Calculated properties

LDA run on α-In₂Se₃-type monolayer of Ga₂Se₂Te (Se-Ga-Se-Ga-Te from the bottom), the polar form is the one with its fourfold metal below, in a form that is polar, but stacked as AbBaC, on its own relaxed lattice (remark: not checked against measurements; rough, as the gap is nearly or fully closed; the gap closes away from the polar form, so it's sensitive to the k-mesh) finished: relative energy (polar phase set to zero) = 18.61 meV per 5-atom cell